When ordered Mg0.25Cd0.75O (No. 215) (+0.75% [110] uniaxial strain) is calculated with MACE-MPA-0+D3(BJ) (machine-learned potential) (remark: without LO-TO splitting), the highest Γ-point phonon frequency is 495 cm-1.

When CdZnBeTe3 (No. 9) is calculated with DFT (r2SCAN) (remark: without LO-TO splitting), the highest Γ-point phonon frequency is 434 cm-1.

We ran PET-OMat-S (machine-learned potential) on Ca3Zn3S4Te2 (P3m1) (remark: without LO-TO splitting) and found that its highest Γ-point phonon frequency is 330 cm-1.

When AuNaS2 (No. 127) is calculated with DFT (PBEsol) (remark: without LO-TO splitting), the highest Γ-point phonon frequency is 330 cm-1.

We ran MACE-MPA-0 (machine-learned potential) on GaAl2CuLa (No. 107) (biaxially strained by +3% in the (001) plane) (remark: without LO-TO splitting) and found that its highest Γ-point phonon frequency is 266 cm-1.

When In2Sc3La2N7 (No. 160) (keeping the Y2Sc3In2N7 lattice) is calculated with DFT (PBEsol) (remark: without LO-TO splitting), the highest Γ-point phonon frequency is 613 cm-1.

We ran DFT (PBEsol) on GaYSr (No. 129) (remark: without LO-TO splitting) and found that its highest Γ-point phonon frequency is 166 cm-1.

We ran DFT (PBEsol) on In2ScYN4 (No. 111) (remark: without LO-TO splitting) and found that its highest Γ-point phonon frequency is 607 cm-1.

We ran DFT (r2SCAN) on ordered MgSn0.5Si0.5As2 (No. 82) (remark: without LO-TO splitting) and found that its highest Γ-point phonon frequency is 379 cm-1.

We ran DFT (PBEsol) on RhZrP (No. 216) (remark: without LO-TO splitting) and found that its highest Γ-point phonon frequency is 259 cm-1.

We ran PET-OMAD-S (machine-learned potential) on SnGeSi (No. 12) ((100)-plane biaxial strain: -2.4%, cell clamped out of plane) (remark: without LO-TO splitting) and found that its highest Γ-point phonon frequency is 470 cm-1.

When Cu4NiZr (No. 216) is calculated with hybrid DFT (HSE06) (remark: without LO-TO splitting), the highest Γ-point phonon frequency is 354 cm-1.

We ran PET-OMat-S+D3(BJ) (machine-learned potential) on InCuI4 (No. 82) (remark: without LO-TO splitting) and found that its highest Γ-point phonon frequency is 172 cm-1.

When CoPdNi4 (P3m1) (+2.4% uniaxial strain along [11-20]) is calculated with DFT (r2SCAN) (remark: without LO-TO splitting), the highest Γ-point phonon frequency is 286 cm-1.

We ran PET-OMAD-S (machine-learned potential) on Zr2InAs (R3m) (remark: without LO-TO splitting) and found that its highest Γ-point phonon frequency is 280 cm-1.

When SnVS3Se (No. 156) is calculated with r²SCAN+D3(BJ) (remark: without LO-TO splitting), the highest Γ-point phonon frequency is 381 cm-1.

We ran DFT (PBEsol) on Al2B3As3Sb2 (No. 44) (under 4 GPa) (remark: without LO-TO splitting) and found that its highest Γ-point phonon frequency is 620 cm-1.

We ran DFT-LDA on Mg2AsN3 (No. 36) (remark: without LO-TO splitting) and found that its highest Γ-point phonon frequency is 843 cm-1.

When Ga3In3PAs5 (No. 25) is calculated with PET-OMAD-S (machine-learned potential) (remark: without LO-TO splitting), the highest Γ-point phonon frequency is 319 cm-1.

We ran PET-OMAD-S (machine-learned potential) on LuIn2Te2S2 (Cm) (remark: without LO-TO splitting) and found that its highest Γ-point phonon frequency is 238 cm-1.

We ran GFN1-xTB (tight binding) on ordered Sn0.5Ge0.5 (No. 44) (remark: without LO-TO splitting) and found that its highest Γ-point phonon frequency is 255 cm-1.

We ran hybrid DFT (HSE06) on GaMnTi (No. 107) (keeping the VMnGa lattice) (remark: without LO-TO splitting) and found that its highest Γ-point phonon frequency is 379 cm-1.

When WC-type NbN (No. 187) (-3% [11-20] uniaxial strain) is calculated with vdW-DF3-opt2 (remark: without LO-TO splitting), the highest Γ-point phonon frequency is 550 cm-1.

When sodalite-type Al6Ca4O13 is calculated with MACE-MPA-0 (machine-learned potential) (remark: without LO-TO splitting), the highest Γ-point phonon frequency is 820 cm-1.

We ran SevenNet-0 (machine-learned potential) on CuPtF6 (R-3) (-1% uniaxial strain along [0001]) (remark: without LO-TO splitting) and found that its highest Γ-point phonon frequency is 517 cm-1.

When IrAlLi2O4 (No. 10) ((100)-plane biaxial strain: +2%, cell clamped out of plane) is calculated with DFT (r2SCAN) (remark: without LO-TO splitting), the highest Γ-point phonon frequency is 604 cm-1.

When ordered In0.25Al0.75P0.5Sb0.5 (No. 160) is calculated with DFT (r2SCAN) (remark: without LO-TO splitting), the highest Γ-point phonon frequency is 432 cm-1.

We ran DFT (PBEsol) on ZnZr3C (No. 221) (remark: without LO-TO splitting) and found that its highest Γ-point phonon frequency is 631 cm-1.

We ran PET-OMat-S+D3(BJ) (machine-learned potential) on 1T-SnSe2 (under uniaxial strain of +4.5% in the [11-20] direction, other dimensions fixed) (remark: without LO-TO splitting) and found that its highest Γ-point phonon frequency is 233 cm-1.

We ran PBEsol+D3(BJ) on KCl2 (I4/mmm) (on the lattice of RbCl2) (remark: without LO-TO splitting) and found that its highest Γ-point phonon frequency is 367 cm-1.

We ran hybrid DFT (HSE06) on FeCr3Mo2 (No. 166) (under 4 GPa) (remark: without LO-TO splitting) and found that its highest Γ-point phonon frequency is 369 cm-1.

We ran DFT (PBEsol) on GaTa (No. 63) (remark: without LO-TO splitting) and found that its highest Γ-point phonon frequency is 302 cm-1.